ZnBeGeSiN₄ [Pmc2₁]
functional: derived from a search for surface states (r²SCAN)
share of the crystal's semilocal gap that the face keeps: 95 %

Ga3AlN4 [Cmcm]
functional: derived from a search for surface states (r²SCAN)
share of the crystal's semilocal gap that the face keeps: 93 %

CaMg₂Te₃ [P6₃/mmc]
functional: derived from a search for surface states (r²SCAN+rVV10)
remark: may differ on a face or cut of like energy
share of the crystal's semilocal gap that the face keeps: 100 %

AgGaSi₃H₂Cl₃ [P1̄]
functional: derived from a search for surface states (r²SCAN)
share of the crystal's semilocal gap that the face keeps: 100 %

GaAlAs2 [Pna21]
functional: derived from a search for surface states (r²SCAN)
remark: may differ on a face or cut of like energy
share of the crystal's semilocal gap that the face keeps: 90 %

Be₄ZrN₄ [Cmcm]
functional: derived from a search for surface states (r²SCAN)
share of the crystal's semilocal gap that the face keeps: 99 %

Ag4SnGe3P4H12I12 [P1]
functional: derived from a search for surface states (r²SCAN)
share of the crystal's semilocal gap that the face keeps: 100 %

ZnScAlO₄ [P2/m]
functional: derived from a search for surface states (r²SCAN)
share of the crystal's semilocal gap that the face keeps: 99 %

Ag₂CdO₄ [I4₁/amd]
functional: derived from a search for surface states (r²SCAN)
share of the crystal's semilocal gap that the face keeps: 76 %

GaPO₄ [P2₁/c]
functional: derived from a search for surface states (r²SCAN)
share of the crystal's semilocal gap that the face keeps: 96 %

kotoite (Mg₃(BO₃)₂)
functional: derived from a search for surface states (r²SCAN)
share of the crystal's semilocal gap that the face keeps: 84 %

Sr₅(AsO₄)₃F apatite
functional: derived from a search for surface states (r²SCAN)
share of the crystal's semilocal gap that the face keeps: 96 %

Nd3AsSe3 [I4132]
functional: derived from a search for surface states (r²SCAN+rVV10)
remark: 4f levels left out
share of the crystal's semilocal gap that the face keeps: 87 %

BeSi₄O₉ [Aem2]
functional: derived from a search for surface states (r²SCAN)
share of the crystal's semilocal gap that the face keeps: 84 %

SrSi₄O₉ [C2]
functional: derived from a search for surface states (r²SCAN)
share of the crystal's semilocal gap that the face keeps: 95 %

Cu₄ZrTe₄ [I4̄2m]
functional: derived from a search for surface states (r²SCAN+rVV10)
share of the crystal's semilocal gap that the face keeps: 95 %

La3AsSe3 [R3c]
functional: derived from a search for surface states (r²SCAN+rVV10)
remark: may differ on a face or cut of like energy
share of the crystal's semilocal gap that the face keeps: 100 %

MgBe₄Se₂S₃ [Cmc2₁]
functional: derived from a search for surface states (r²SCAN+rVV10)
remark: may differ on a face or cut of like energy
share of the crystal's semilocal gap that the face keeps: 96 %

Al₂Ge₂O₇ [Fdd2]
functional: derived from a search for surface states (r²SCAN)
share of the crystal's semilocal gap that the face keeps: 90 %

Al₂GeTe [I4̄2d]
functional: derived from a search for surface states (r²SCAN)
remark: may differ on a face or cut of like energy
share of the crystal's semilocal gap that the face keeps: 64 %

Be₄TeSe₃ [Pmn2₁]
functional: derived from a search for surface states (r²SCAN)
remark: may differ on a face or cut of like energy
share of the crystal's semilocal gap that the face keeps: 92 %

SrCa₂Pb₄S₇ [P1]
functional: derived from a search for surface states (r²SCAN+rVV10)
remark: may differ on a face or cut of like energy
share of the crystal's semilocal gap that the face keeps: 100 %

Mg₂GaPN₄ [Pmn2₁]
functional: derived from a search for surface states (r²SCAN)
remark: may differ on a face or cut of like energy
share of the crystal's semilocal gap that the face keeps: 85 %

AgAl₃As₂S₂ [P4̄m2]
functional: derived from a search for surface states (r²SCAN)
share of the crystal's semilocal gap that the face keeps: 100 %

BaMgSbF [P4/nmm]
functional: derived from a search for surface states (r²SCAN+rVV10)
share of the crystal's semilocal gap that the face keeps: 83 %